DFT results

cesium thallium strontium bromide (Cs2TlSrBr5) (space group P21) by r2SCAN → formation energy per atom -1.93 eV atom⁻¹
K2LiInF6 (space group Fm-3m) by HSE06 → formation energy per atom -2.88 eV atom⁻¹
La3CO2I3 (space group C2/m) by r²SCAN+rVV10 → formation energy per atom -2.38 eV atom⁻¹
EuBPO5 (space group P3121) by r2SCAN → formation energy per atom -2.85 eV atom⁻¹
lead manganese fluoride (PbMnF6) (space group R-3) by HSE06 → formation energy per atom -2.48 eV atom⁻¹
AlCr2WO8 (space group Imm2) by r²SCAN+U → formation energy per atom -2.44 eV atom⁻¹
manganese fluoride (MnF) (space group R-3m) by HSE06 → formation energy per atom -1.97 eV atom⁻¹
nickel zinc silicide (Ni3Zn2Si) (space group P-3m1) by r2SCAN → formation energy per atom -0.35 eV atom⁻¹
sodium rhenium chloride (Na2ReCl6) (space group R-3) by r²SCAN+rVV10 → formation energy per atom -1.48 eV atom⁻¹
intermetallic Ce2ScCo6 (space group P-3m1) by PBE → formation energy per atom -0.26 eV atom⁻¹
V3MoIr2B4 (space group Pmm2) by r2SCAN → formation energy per atom -0.65 eV atom⁻¹
potassium copper vanadium sulfide (K2CuVS4) (space group Fddd) by r2SCAN → formation energy per atom -1.18 eV atom⁻¹